First-principles data

compound	space group	case	method	remark	result
GaAl2PAs2	Imm2	-3% biaxial strain in the (100) plane, other dimensions held	GFN1-xTB (tight binding)	-	strain energy 21.04 meV per atom; average in-plane stress (tensile positive) -5.450 GPa
MgZr4N5	Immm	+1.5% biaxial strain in the (001) plane	PET-OMAD-S (machine-learned potential)	-	strain energy 7.803 meV per atom; average in-plane stress (tensile positive) 6.849 GPa
CsSbTe2	R3m	+1.2% shear strain between [0001] and [11-20]	PET-MAD-S 1.6 (machine-learned potential)	-	strain energy 0.276 meV per atom; shear stress 0.205 GPa
HfNi2Si2	I4/mmm	-1% uniaxial strain along [110]	PET-OMAD-S (machine-learned potential)	-	strain energy 0.788 meV per atom; σ (uniaxial, tension positive) -1.969 GPa
cubic antiperovskite Ca3GeO	Pm-3m	+3% biaxial strain in the (001) plane, other dimensions held	DFT-PBEsol	-	strain energy 16.07 meV per atom; average in-plane stress (tensile positive) 4.078 GPa
CoPSe	P2_1/c	+2.4% biaxial strain in the (100) plane, other dimensions held	PET-OMat-S (machine-learned potential)	-	strain energy 18.18 meV per atom; average in-plane stress (tensile positive) 7.503 GPa
In7Te	Fm-3m	+1.5% uniaxial strain along [110], other dimensions held	MACE-MPA-0 (machine-learned potential)	-	strain energy 0.710 meV per atom; σ (uniaxial, tension positive) 0.533 GPa
L12 Ag3In	-	-1.2% uniaxial strain along [110]	SevenNet-l3i5 (machine-learned potential)	-	strain energy 0.217 meV per atom; σ (uniaxial, tension positive) -0.317 GPa
B-Ta2O5	-	+1.5% biaxial strain in the (001) plane	MACE-MPA-0+D3(BJ) (machine-learned potential)	-	strain energy 4.415 meV per atom; average in-plane stress (tensile positive) 3.834 GPa
Ti5Ru6	Immm	+2% biaxial strain in the (100) plane	PET-OMAD-S (machine-learned potential)	-	strain energy 9.250 meV per atom; average in-plane stress (tensile positive) 4.993 GPa
AgSbSe	Pnma	+1.6% uniaxial strain along [001]	DFT-r2SCAN	-	strain energy 0.588 meV per atom; σ (uniaxial, tension positive) 0.411 GPa
Mn2FeCo4Ni5	Pmm2	+1.5% biaxial strain in the (001) plane	MEAM (force field)	-	strain energy 3.655 meV per atom; average in-plane stress (tensile positive) 3.384 GPa
Pb4SnS3Se2	I4/mmm	+2% uniaxial strain along [110]	DFT-r2SCAN	-	strain energy 4.040 meV per atom; σ (uniaxial, tension positive) 2.311 GPa
K4Ta3NbO12	Im-3m	+2% biaxial strain in the (111) plane, other dimensions held	DFT-PBEsol	-	strain energy 13.56 meV per atom; average in-plane stress (tensile positive) 8.462 GPa
Ru2NiAl3	P4/mmm	+1.6% uniaxial strain along [001]	MACE-MPA-0 (machine-learned potential)	-	strain energy 2.838 meV per atom; σ (uniaxial, tension positive) 4.197 GPa
pyrite-type PbO2	-	+4.5% uniaxial strain along [001], other dimensions held	DFT (LDA)	-	strain energy 16.68 meV per atom; σ (uniaxial, tension positive) 8.762 GPa
In2Sn7	P-31m	-0.5% biaxial strain in the (0001) plane	PET-OMAD-S (machine-learned potential)	-	strain energy 0.264 meV per atom; average in-plane stress (tensile positive) -0.330 GPa
BeZnSeTe	Pmm2	-3% biaxial strain in the (010) plane, other dimensions held	MACE-MPA-0 (machine-learned potential)	-	strain energy 20.03 meV per atom; average in-plane stress (tensile positive) -4.818 GPa
Hf2WS2Se4	P3m1	+2.4% uniaxial strain along [1-100], other dimensions held	r2SCAN+rVV10	-	strain energy 5.939 meV per atom; σ (uniaxial, tension positive) 3.479 GPa
AgInSe2	R-3m	+2% uniaxial strain along [11-20]	PET-OMAD-S (machine-learned potential)	-	strain energy 1.662 meV per atom; σ (uniaxial, tension positive) 1.253 GPa
NiCr2SnO6	R3	+1.5% biaxial strain in the (11-20) plane	rigid-ion Morse (force field)	-	strain energy 4.983 meV per atom; average in-plane stress (tensile positive) 4.969 GPa
ordered Ta0.625Nb0.375	P4/mmm	+1.5% biaxial strain in the (001) plane	SOGGA	doubtful	strain energy 6.273 meV per atom
Fe2AlB2	Cmmm	+3.6% uniaxial strain along [100]	CHGNet 0.3.0 (machine-learned potential)	-	strain energy 5.027 meV per atom; σ (uniaxial, tension positive) 4.824 GPa
Sr3LaRuZnO8	Amm2	-0.8% biaxial strain in the (100) plane	MACE-MPA-0+D3(BJ) (machine-learned potential)	-	strain energy 1.117 meV per atom; average in-plane stress (tensile positive) -1.631 GPa
Cd2Be4Se3Te3	P3m1	+2.4% biaxial strain in the (0001) plane	GAM	-	strain energy 7.130 meV per atom; average in-plane stress (tensile positive) 1.994 GPa
FeCo2Ge4	C2/m	+1.6% biaxial strain in the (001) plane	MACE-MPA-0 (machine-learned potential)	-	strain energy 3.499 meV per atom; average in-plane stress (tensile positive) 2.311 GPa
wolframite InTaO4	P2/c	-1% biaxial strain in the (001) plane	DFT-PBEsol	-	strain energy 2.427 meV per atom; average in-plane stress (tensile positive) -2.983 GPa
ilmenite-type ZnTiO3	-	-1% uniaxial strain along [0001]	PET-OMat-S (machine-learned potential)	-	strain energy 0.590 meV per atom; σ (uniaxial, tension positive) -1.814 GPa
TiNbV2N4	P4/mmm	+2% biaxial strain in the (110) plane	GFN1-xTB (tight binding)	-	strain energy 4.711 meV per atom; average in-plane stress (tensile positive) 4.780 GPa
RbCdInI4Br2	C2	+1.5% biaxial strain in the (001) plane, other dimensions held	PET-MAD-S 1.6 (machine-learned potential)	-	strain energy 2.192 meV per atom; average in-plane stress (tensile positive) 0.538 GPa
Sr3Ga2Cu2O5Se2	I4/mmm	+1% uniaxial strain along [100], other dimensions held	DFT-PBEsol	-	strain energy 0.599 meV per atom; σ (uniaxial, tension positive) 1.512 GPa
Ag2HgSnSTe3	Cm	-1.6% biaxial strain in the (010) plane	OFR2	-	strain energy 3.236 meV per atom; average in-plane stress (tensile positive) -0.984 GPa